Simulation summary

Ag (space group Fm3̄m, #225), Zn on Ag's site at the 1/2⟨110⟩ edge dislocation, b = 1/2⟨110⟩, line direction ⟨112⟩, slip plane (111), defect spacing of 9.9 Å along the line
functional: RPBE on PBEsol geometries
remark: the same calculation in r2SCAN missed its lab check
binding energy to the dislocation (positive if they attract): 0.12 eV

interstitial Si near the interface of Si4O5N2 on Si(001), 4.4 Å into the amorphous Si4O5N2 from interface 1, bonded to 1 N + 1 O at charge +2, bonded to 1 H + 1 N + 1 O + 1 Si at charge 0
functional: HSE06 hybrid DFT
remark: one site in one model; one charge is only metastable; the defect moves or rebonds away from this site; this method missed its lab check; includes rebonding
mass-weighted displacement ΔQ between the charge states (+2/0): 24.0 amu^½ Å

intermediate of the gas-phase ligand exchange Hf(N(CH3)2)3Cp + AlH3 → HfH(N(CH3)2)2Cp + AlH2(N(CH3)2), singlet state, after bond formation but before bond cleavage
functional: PW6B95-D3(BJ)//ωB97X-D3(BJ)
remark: not checked against measurements
enthalpy at 298 K relative to the separated reactants: -170.0 kJ/mol

amorphous Y2O3, one N2 molecule, at one cell's lowest site, centred 1.73 Å from the nearest atom of the undisturbed glass, closest contact N to O 2.33 Å, at rest
functional: r²SCAN+rVV10
remark: a learned potential made the glass; bonds of the glass change
Bader charge of the molecule: -0.23 e
bond length in the molecule: 1.121 Å
largest displacement of an atom of the glass: 1.24 Å
strain energy of the glass: 0.43 eV
strain energy that stays once the gas is removed: 0.05 eV

bare Ir(111) surface, band of the antisymmetric deformation of CH3 bonded to Ir (mixed with the antisymmetric deformation of CH3 bonded to Pt; 2 modes per cell) at the reacting site after the step Pt(MeCp)Me3 → Pt(MeCp)Me2* + Me*, 1.0 nm² surface cell
functional: r²SCAN+rVV10
remark: such values missed their lab check in r2SCAN+rVV10; other bonds also changed, which the equation doesn't show; the product may have lower forms
harmonic wavenumber (intensity-weighted mean): 1418 cm-1
harmonic wavenumber with D in place of H: 1033 cm-1

Cu diffusion in bulk Ru
functional: DFT (PBEsol)
remark: the same calculation in r2SCAN missed its lab check
activation energy including any defect formation: 5.02 eV

4H-SiC (space group P63mc), Be on Si's site next to Cl on C's site, 4H polytype, charge 0, spin 1/2, on the hexagonal site of C and the quasi-cubic site of Si, about C1 symmetry, nucleus: C with 4 Si at 1.83 to 1.90 Å, 1.83 Å from the atom with the most spin, the higher in isotropic coupling's size of 2 such
functional: r²SCAN on HSE06 geometries
remark: in a test radical the isotropic part was over 25% off the all-electron value
isotropic ¹³C hyperfine coupling a: 29.4 MHz
axial ¹³C hyperfine coupling b (A∥ = a + 2b): 2.19 MHz

TaN(001)/amorphous Al₂O₃/TaN(001) with an excess of 4.8 O atoms nm⁻², Al atom (bonded to 4 O at 1.74 to 1.84 Å; 2.0 Å from the defect's centre; 4.0 Å into the amorphous Al2O3 from the electrode's outer plane) at an O vacancy (2.0 Å into the amorphous Al2O3 from the electrode's outer plane) in a stack
functional: PBEsol ΔSCF on r²SCAN geometries
remark: atoms' shifts narrowly missed their lab check; one small model of the interface; the stack has a lower, rebuilt form; includes a wider rearrangement of the stack; the frozen core made Al's shifts 12% off in test molecules
core-level Al 2p binding-energy shift (relative to the same atom without the defect): -0.16 eV
initial-state part of the Al 2p shift (relative to the same atom without the defect): -0.26 eV
final-state (screening) part of the Al 2p shift (relative to the same atom without the defect): 0.10 eV

Al(CH₃)₂Cl* → Al(CH₃)Cl* + CH₃* on the Al/Ir-terminated IrAl(110) surface with 3.9 preadsorbed Al atoms/nm², supercell area of 1.02 nm²
functional: optB88-vdW//rev-vdW-DF2
remark: the same calculation in rev-vdW-DF2 missed its lab check on clean surfaces' barriers; it may split as it lands; the saddle is mainly another motion than the bond's breaking; further bonds break past the saddle
activation barrier from the adsorbed reactant: 0.65 eV

amorphous ternary oxide containing indium and gallium in a mole ratio of 1 to 2, O atom (bonded to 1 In and 2 Ga; 2.66 Å from the defect) at an O vacancy holding one H (charge +1; as H on metal; the missing O was bonded to 3 Ga; nearest metals Ga at 1.6 Å, Ga at 2.8 Å, Ga at 2.9 Å, In at 3.1 Å and Ga at 3.5 Å)
functional: r2SCAN meta-GGA
remark: such values missed their lab check; a learned potential made the glass
quadrupole coupling C_Q of ¹⁷O: 5.06 MHz
field-gradient asymmetry η: 0.75

SiH(NMe2)3 adsorbed on hydroxylated β-Ga2O3(010), with 5.8 terminal OH and 5.8 bridging OH per nm², coverage 0.73 per nm², intact
functional: r²SCAN+rVV10
shortest hydrogen bond (O-H···N, from the surface's H to the acceptor): 1.80 Å
largest change in Si-N bond length on adsorption: 0.026 Å
largest change in C-N bond length on adsorption: 0.013 Å

hydroxylated rutile SnO₂(110) slab, 4.7 terminal OH and 4.7 μ-OH per nm², surface O atom (bonded to H and Sn, and to Zn of the adsorbate; 0.1 Å above the adsorbate-free surface's top heavy atom) beside the adsorbed product of the step O-H* + ZnEt2 → O-ZnEt* + C2H6, surface coverage 0.78 nm⁻²
functional: PBEsol ΔSCF on r²SCAN+rVV10 geometries
remark: its lab check passed, but had no case like this; the product may have lower forms
core-level O 1s binding energy (from the vacuum level of the adsorbate-free surface, calibrated to one measured line): 537.49 eV
core-level O 1s binding-energy shift (relative to the substrate's own line): 1.54 eV

oxygen-vacancy–nitrogen complex near the interface of an amorphous HfO₂ film on amorphous SiO₂, in the amorphous HfO₂, 1.2 Å away from interface 1
functional: HSE06 hybrid DFT
remark: one site in one model
net spin moment (charge state +4): 1 μB
length of the N atom's shortest bond, to O (charge state +4): 1.282 Å
intrinsic atomic orbital (IAO) charge of the N atom (charge state +4): 0.11 e
largest Hirshfeld spin of one atom, on N (charge state +4): 0.55 μB

reaction Ni(iPr-dad)2* + O* → Ni(iPr-dad)* + CH3CH(CH3)NCH(O)CHNCH(CH3)CH3* on Ni(111), iPr-dad: 1,4-diisopropyl-1,4-diazabutadiene
functional: RPBE//rev-vdW-DF2
remark: this method puts whole depositions too far uphill
reaction energy (each species adsorbed separately): -0.13 eV

amorphous InGaZnO_x (In/Ga/Zn molar ratio 10/1/1), In atom (bonded to 5 O; to 6 O without the defect; 3.82 Å from the defect) at interstitial H (charge +1; as a hydroxyl; nearest metals Zn at 2.5 Å, In at 2.8 Å, In at 2.9 Å, In at 3.0 Å and In at 3.0 Å)
functional: r2SCAN meta-GGA
remark: not checked against measurements; a learned potential made the glass; the structure isn't a minimum in HSE06; includes a lasting rearrangement of the glass; without the cell's charged background, about 0.2 eV higher per unit of positive charge; with the core hole its sign may differ
initial-state In 1s binding-energy shift (relative to its element's mean in the defect-free film): -0.18 eV
initial-state In 1s binding-energy shift (relative to the same atom without the defect): 0.11 eV

gaseous TiH4, name: titanium tetrahydride
functional: ωB97M-V//ωB97X-D3(BJ)
adiabatic electron affinity: 1.79 eV

one S atom on suspended monolayer hexagonal BN with a hexavacancy of one ring, atom at the site where it lands
functional: r²SCAN+rVV10
distance from the sheet's mid-plane: 0.00 Å
Bader charge of S: -0.24 e
magnetic moment in the PAW sphere of S: 0.00 μB
shortest distance from the guest S to the sheet's N: 1.79 Å
shortest distance from the guest S to the sheet's B: 1.88 Å
largest displacement of an atom of the sheet: 0.36 Å

wurtzite AlN (space group P63mc), Li on Al's site, charge 0, spin 1, about Cs symmetry, nucleus: N with 4 Al at 1.89 Å, 2.9 Å from the atom with the most spin, mean of 5 alike
functional: DD-PBE0 on HSE06 geometries
isotropic ¹⁴N hyperfine coupling a: 1.51 MHz
axial ¹⁴N hyperfine coupling b (A∥ = a + 2b): 1.30 MHz
quadrupole coupling eQVzz/h of ¹⁴N: 0.22 MHz
net spin on the atom (in its Voronoi cell): 0.044 electrons

Si, defect pair of a chromium interstitial defect and a substitutional gold impurity, charge +1, spin 1, about C3v symmetry, nucleus: Si with 4 Si at 2.34 to 2.41 Å and 1 Cr at 2.50 Å, 2.5 Å from the atom with the most spin, mean of 3 alike
functional: DD-PBE0 on HSE06 geometries
remark: may be spin-contaminated; the isotropic part lacks core polarization
isotropic ²⁹Si hyperfine coupling a: 19.3 MHz
axial ²⁹Si hyperfine coupling b (A∥ = a + 2b): 2.40 MHz

HO₂⁻-mediated Ge–Ge bond oxidation of the Ge model cluster GeH₂(GeH₃)–GeH₃ in water, oxidation in a single elementary step, 1 molar etchant, 2 more waters included explicitly
functional: ωB97M-V/C-PCM//B3LYP-D4
remark: this method missed its lab check; the change with temperature is unreliable; ωB97M-V's barriers for Ge and SiGe are far above those from measured etch rates
log10 of the Eyring rate per bond in s⁻¹ (80 °C, 1 mol/L of etchant): -4.9

MFM capacitor at V = 0 (film: Pca21 Hf₀.₅Zr₀.₅O₂ (001), both electrodes: TiN (111) with Ti termination), 8 cation planes thick, ordered alloy, rock-salt TiN strained to fit the film, abrupt single-domain model, polarization counted from cubic fluorite, with Hf in place of all the outermost cations at its top interface, polarized away from the top interface, at the interface that the polarization points toward
functional: r²SCAN+rVV10
remark: not checked against measurements; the film became distorted at an interface; the film reconstructed here
areal density of contacts from the film's O to the electrode's Ti: 22.7 per nm²
shortest length of contacts from the film's O to the electrode's Ti: 2.09 Å
mean length of contacts from the film's O to the electrode's Ti: 2.19 Å
areal density of contacts from the film's Hf to the electrode's Ti: 12.6 per nm²
shortest length of contacts from the film's Hf to the electrode's Ti: 2.86 Å
mean length of contacts from the film's Hf to the electrode's Ti: 3.27 Å

amorphous Ga-Zn oxide (Ga:Zn = 2:1), O atom (of a hydroxyl; neighbours Ga at 1.87 Å (which has 5 O), Ga at 1.98 Å (5 O); H at 0.980 Å; 0.98 Å from the defect) at interstitial H (charge +1; as a hydroxyl; nearest metals Ga at 2.4 Å, Zn at 2.5 Å, Ga at 2.6 Å, Ga at 3.0 Å and Ga at 3.1 Å)
functional: r²SCAN ΔSCF
remark: a learned potential made the glass; without the cell's charged background, about 0.2 eV higher per unit of positive charge
core-level O 1s binding-energy shift (relative to its element's mean in the defect-free film): 1.37 eV

monoclinic HfO₂, defect pair of hafnium-site niobium and hafnium-site lanthanum, charge -1, spin 1/2, about C1 symmetry, nucleus: Hf with 7 O at 2.05 to 2.23 Å, 3.38 Å from the atom with the most spin
functional: PBEsol on HSE06 geometries
net spin on the atom (in its Voronoi cell): 0.009 electrons

Ti (space group P6₃/mmc, #194), free-standing 1.27 nm thick (10-10) film, 10 atomic layers, Ti termination top and bottom, bulk-truncated d12 = 0.85 Å
functional: RPBE on rescaled r²SCAN geometries
remark: functionals differ widely on its moments
density of states at the Fermi level: 1.23 states/(eV atom)

A-type La₂O₃, lanthanum-site nickel, net magnetization 1 μB (q = -2), 0 μB (q = -3)
functional: DD-r²SCAN
remark: it has rearranged away from the named sites; a lower electronic state was found; such values missed their lab check
relaxation energy (charge -2, from the geometry of charge -3): 1.26 eV
Huang Rhys factor (charge -2, from the geometry of charge -3): 48
effective phonon energy (charge -2, along the -2/-3 configuration coordinate): 22 meV
relaxation energy (charge -3, from the geometry of charge -2): 1.61 eV
Huang Rhys factor (charge -3, from the geometry of charge -2): 63
effective phonon energy (charge -3, along the -2/-3 configuration coordinate): 22 meV

α-quartz SiO₂, defect pair of a copper interstitial defect and silicon-site aluminum, charge state 0
functional: r2SCAN meta-GGA
Bader charge of O (one atom 3.3 Å from the defect's centre): -1.60 e
Bader charge of O (one atom 3.4 Å from the defect's centre): -1.64 e
Bader charge of Si (one atom 3.5 Å from the defect's centre): 3.25 e
Bader charge of O (one atom 3.5 Å from the defect's centre): -1.64 e
Bader charge of O (one atom 3.7 Å from the defect's centre): -1.63 e
Bader charge of Si (one atom 3.8 Å from the defect's centre): 3.25 e

one chlorine atom introduced into the amorphous TiSi structure, single supercell, most stable site, Ti neighbour distances 2.35, 2.39, 2.49, 2.53, 2.67 Å, ZPE-uncorrected
functional: RPBE on rescaled r²SCAN geometries
remark: not checked against measurements; a most stable site has a host atom moved to another place, and a lower one may have been missed; a learned potential made the glass
solution energy at the most stable site (per atom, from Cl2 gas): 0.02 eV

initially bare Al(100), after adsorbing 3.1 I per nm², reaction I(g) → I(surface), 1.27 nm² cell
functional: rev-vdW-DF2//r²SCAN+rVV10
remark: r2SCAN+rVV10 missed its lab check; a rebuilt layer, which a real surface needn't reach
mean reaction energy (from zero up to this coverage): -2.54 eV

pristine Rh(111), ordered monolayer of the carboxylic acid C5H10O2 (R-COOH → RCOO* + ½ H2, R = butyl)
functional: rev-vdW-DF2
remark: this kind of calculation missed its lab check
packing density with the lowest energy per molecule (out of 4.02, 4.6 and 5.36): 4.60 molecules/nm²

gas-phase reactant complex (RC) in which HN(CH₃)₂ meets Ni(acac)2 ahead of protolytic exchange to Ni(N(CH₃)₂)(acac) + Hacac, triplet; Hacac: acetylacetone (enol), acac: acetylacetonate
functional: ωB97X-V
H-O distance (bond that the reaction forms): 2.72 Å
H-O Mayer bond order (bond that the reaction forms): 0.00

TaC (100) surface, no adsorbates, etch step NF3(g) → F (on 1 Ta) + NF2 (on 1 Ta) (NF3 breaking its N-F bond), 1.29 nm² supercell
functional: r²SCAN+rVV10
remark: not checked against measurements
adsorption energy before reaction (negative if bound): -0.52 eV
reaction energy (from the separated reactants to the product): -4.45 eV

surface-hydroxylated m-ZrO₂(1̄11) (4.5 OH_br/nm²), surface O atom (bonded to Zr, and to Zr of the adsorbate; accepting an H bond from O; 0.4 Å above the adsorbate-free surface's top heavy atom) beside the adsorbed product of the step O-Zr(C5H5)(NMe2)2* → O-ZrH(C5H5)(NMe2)* + MeN=CH2 (earlier: ZrCp(NMe2)3 binds at O-H and loses NMe2 as HNMe2), surface coverage 0.75 nm⁻²
functional: r²SCAN ΔSCF on r²SCAN+rVV10 geometries
remark: its lab check passed, but had no case like this; the product may have lower forms
core-level O 1s binding energy (from the vacuum level of the adsorbate-free surface, calibrated to one measured line): 534.27 eV
core-level O 1s binding-energy shift (relative to the substrate's own line): -0.39 eV
initial-state part of the O 1s shift (relative to the substrate's own line): -0.30 eV
final-state (screening) part of the O 1s shift (relative to the substrate's own line): -0.09 eV